formula & symmetry & case & theory & remark & result \\
\hline
Ti$_{2}$WV$_{3}$C$_{6}$ & C2/m & lattice parameters set to Nb$_{3}$WTi$_{2}$C$_{6}$ values & TASK & - & near-Fermi-level density of states (DOS, window half-width ≈ 0.4 eV) 0.466 states/eV per atom \\
Cr$_{4}$V$_{3}$ & R$\bar{3}$ & at a pressure of 2.5 GPa & r2SCAN meta-GGA & - & near-Fermi-level density of states (DOS, window half-width ≈ 0.4 eV) 0.855 states/eV per atom \\
TiTa$_{2}$SiC$_{4}$ & P3m1 & P3m1-type order, 40% pairs of dissimilar atoms & r2SCAN meta-GGA & - & near-Fermi-level density of states (DOS, window half-width ≈ 0.4 eV) 0.374 states/eV per atom \\
Y$_{2}$C$_{3}$ (yttrium sesquicarbide) & I$\bar{4}$3d & at a pressure of 16 GPa & r2SCAN meta-GGA & - & near-Fermi-level density of states (DOS, window half-width ≈ 0.4 eV) 0.331 states/eV per atom \\
Ta3Co7MoAl & P3m1 & - & r2SCAN meta-GGA & doubtful & near-Fermi-level density of states (DOS, window half-width ≈ 0.4 eV) 1.020 states/eV per atom; electron spin polarization in an energy window around E$_{F}$ 1.80 %; maximum local spin moment 1.284 Bohr magnetons \\
Hf$_{3}$In$_{2}$YC$_{5}$N & P1 & - & optPBE-vdW & - & near-Fermi-level density of states (DOS, window half-width ≈ 0.4 eV) 0.404 states/eV per atom \\
RhMn$_{4}$La$_{2}$B$_{4}$ & Fmmm & - & AM05 & - & near-Fermi-level density of states (DOS, window half-width ≈ 0.4 eV) 0.717 states/eV per atom; electron spin polarization in an energy window around E$_{F}$ -19.36 %; maximum local spin moment 1.927 Bohr magnetons \\
W6Cu7 & R-3m & +3% uniaxial strain along [1-100], other dimensions held & GGA-PBEsol & - & near-Fermi-level density of states (DOS, window half-width ≈ 0.4 eV) 0.718 states/eV per atom; strain energy 12.16 meV atom⁻¹; applied uniaxial stress (σ > 0 for tension) 9.869 GPa \\
Mn$_{4}$P$_{3}$ & C2/m & at a pressure of 9 GPa & r2SCAN meta-GGA & - & near-Fermi-level density of states (DOS, window half-width ≈ 0.4 eV) 0.465 states/eV per atom; electron spin polarization in an energy window around E$_{F}$ -17.56 %; maximum local spin moment 2.918 Bohr magnetons \\
NiPd$_{4}$ & R$\bar{3}$m & spin polarization neglected & DFT-LDA & - & near-Fermi-level density of states (DOS, window half-width ≈ 0.4 eV) 1.976 states/eV per atom \\
Ti$_{2}$WZr$_{2}$C$_{5}$ & R$\bar{3}$m & R$\bar{3}$m-type order, 0% pairs of dissimilar atoms & EV93 & - & near-Fermi-level density of states (DOS, window half-width ≈ 0.4 eV) 0.241 states/eV per atom \\
Mn$_{3}$CrTe$_{8}$ & R$\bar{3}$m & - & optB88-vdW & - & near-Fermi-level density of states (DOS, window half-width ≈ 0.4 eV) 0.507 states/eV per atom; electron spin polarization in an energy window around E$_{F}$ 12.82 %; maximum local spin moment 3.059 Bohr magnetons \\
TcUC$_{2}$ & Pnma & - & mBEEF & - & near-Fermi-level density of states (DOS, window half-width ≈ 0.4 eV) 1.231 states/eV per atom \\
Sr3Ru2O7 & I4/mmm & -2.4% biaxial strain in the (001) plane, other dimensions held & GGA-PBEsol & - & near-Fermi-level density of states (DOS, window half-width ≈ 0.4 eV) 0.552 states/eV per atom; electron spin polarization in an energy window around E$_{F}$ 1.07 %; maximum local spin moment 0.508 Bohr magnetons \\
Bi$_{2}$Sn$_{3}$Se$_{3}$Te$_{3}$ & C2/m & +2% (010) biaxial strain & r2SCAN meta-GGA & - & near-Fermi-level density of states (DOS, window half-width ≈ 0.4 eV) 0.283 states/eV per atom; strain energy 7.965 meV atom⁻¹; mean in-plane stress (negative in compression) 1.969 GPa \\
ZrW$_{3}$S$_{7}$Te & P3m1 & at a pressure of 1 GPa & rev-vdW-DF2 & doubtful: the average over energy may be far from the value at the Fermi level itself, and can even change the other way & near-Fermi-level density of states (DOS, window half-width ≈ 0.4 eV) 0.165 states/eV per atom \\